Simulation summary

AMSET without the carriers' screening of phonons (r²SCAN's bands fitted to HSE06's, with spin-orbit coupling) gives CdZnSb4 (space group P41) (temperature: 600, bands: hse06, carriers: electrons, doping: 19) a Fröhlich scattering rate for electrons in the pristine material at 600 K of 16.1 per ps and a thermoelectric power from AMSET for 10¹⁹ electrons/cm³ at 600 K of -407 μV K⁻¹.